{"formula": "platinum", "case": "film, in (111) orientation,, around 9 Å in thickness", "xc": "rSCAN", "calculated band gap [eV]": 0.0}